First-principles data

## Ca$_4$MgS$_5$ [Immm]
DFT (r2SCAN) results
E$_f$: -2.3 eV atom⁻¹

## HfTi$_2$C$_3$ [I4/mmm]
hybrid DFT (HSE06) results
remark: doubtful: it includes the strain energy of another functional's geometry
E$_f$: -1.0 eV atom⁻¹

## Al5P3Sb2 [Imm2]
DFT (r2SCAN) results
E$_f$: -0.5 eV atom⁻¹

## CuSnO3 [Pmma]
TM results
remark: doubtful: it includes the strain energy of another functional's geometry
E$_f$: -1.1 eV atom⁻¹